Compound	Space group	System	Theory	Remark	Result	measured
Li2ThAs2	P-3m1	-	r2SCAN	-	bulk elastic modulus 56 GPa	-
Zn4HfSc3	P4/mmm, no. 123	-	vdW-DF	-	mean atomic volume 19.0 Å³ per atom	-
PbCs2Cl4	C2/m, no. 12	-	PET-OMat-S (machine-learned potential)	-	formation energy per atom -1.81 eV atom⁻¹	-
Ru2Co11NiZn2	I4/mmm	+2% biaxial strain in the (001) plane	PBEsol+DMFT	-	maximum PM-phase persistent d-shell moment 1.021 Bohr magnetons; largest instantaneous d-shell moment m_inst 1.634 Bohr magnetons; mass enhancement m*/m 2.287	-
HgSb2SeSCl2	Cm, no. 8	+2% equibiaxial strain in (100), other strain components zero	HSE06	-	average nearest-neighbor distance 2.748 Å; smallest first-neighbour distance of mercury 3.591 Å; longest Hg bond length in the first coordination shell 4.001 Å	-
ordered Ta0.5Nb0.5W0.5Mo0.5	P4mm, no. 99	-	rVV10	-	computed bandgap energy 0.00 eV	-
ordered W0.5Mo0.5O3	-	2D form, both in-plane lattice constants changed by +1%	LDA	doubtful	E_vac − E_VBM 9.07 eV	-
USb2	P4/nmm, no. 129	-	r2SCAN	not the ground state	DOS within ~0.2 eV of E_F 0.610 states/eV per atom; maximum local spin moment 2.110 Bohr magnetons; energy relative to the Pnma phase 28.83 meV per atom	ordered moment = 1.9 μB (ZrSiS type, for U)
TlNiSe	C2/m, no. 12	in the unit cell of PtTlSe	r2SCAN	-	computed bandgap energy 0.00 eV	-
SnLa2Cl2	R-3m, no. 166	-	optPBE-vdW	-	bulk elastic modulus 23 GPa	-
ordered BaCl1.5Br0.5	P-3m1, no. 164	-	SCAN0	-	computed direct gap E_g,dir 5.974 eV	-
HfSeCl2	R3m, no. 160	-	LDA	doubtful	hole eff. mass (directional harmonic avg.) 0.610 m_0	-
Lu5Ru4In	P4/mmm	-	PBEsol	-	formation energy per atom -0.43 eV atom⁻¹	-
RbVBr3	P63/mmc	-0.75% uniaxial strain along [1-100]	LDA	-	maximum local spin moment 3.104 Bohr magnetons	unstrained RbVBr3 (P63/mmc): ordered moment = 1.53 μB (for V, neutron diffraction)
PbCd3S3Se	R3m	-	HSE06	-	unit-cell parameter a 4.252 Å; lattice parameter c 43.95 Å; ρ 5.208 g/cc; average nearest-neighbor distance 2.606 Å; smallest first-neighbour distance of cadmium 2.563 Å; longest Cd bond length in the first coordination shell 2.640 Å	-
Fe4USi4	I4/m, no. 87	(001) in-plane biaxial strain of +3.6%	PBEsol+SOC	not the ground state	DOS within ~0.2 eV of E_F 1.199 states/eV per atom; maximum local spin moment 1.793 Bohr magnetons; largest absolute orbital contribution to an atom's magnetic moment 2.067 Bohr magnetons	-